{"compound": "sulvanite-type Cu3VTe4", "space_group": "P-43m, cubic", "method": "r²SCAN", "ρ_calc [g cm⁻³]": 6.06, "E_compound − E_competing phases [meV/atom]": -49, "E_coh per atom [eV/atom]": 3.48}
{"compound": "CaSc8SiS10", "space_group": "P-1, triclinic", "method": "r²SCAN", "G [GPa]": 53, "modulus of elasticity in tension [GPa]": 128}
{"compound": "TaMoAu", "space_group": "C2/m, monoclinic", "method": "r²SCAN", "ΔEf [eV/atom]": -0.06}
{"compound": "CuMg20MnO24", "space_group": "P2/m, monoclinic", "method": "r²SCAN+U", "ΔEf [eV/atom]": -2.80}
{"compound": "Y2SnSb", "space_group": "Cmcm, orthorhombic", "method": "r²SCAN", "ΔEf [eV/atom]": -1.11}
{"compound": "Cs3Na2Ti8O18", "space_group": "Cm, monoclinic", "method": "r²SCAN", "ΔEf [eV/atom]": -2.99}
{"compound": "(100)-oriented Tl2Ti5O11 surface", "space_group": "C2/m, monoclinic", "method": "r²SCAN+U+rVV10", "ionization potential [eV]": 5.89}
{"compound": "Tl3Sc5O12", "space_group": "R3, rhombohedral", "system": "temperature: 1600", "method": "PET-MAD, by classical dynamics at 300 K", "linear thermal expansivity at 300 K by molecular dynamics using a universal machine-learned force field [ppm/°C]": 10.3}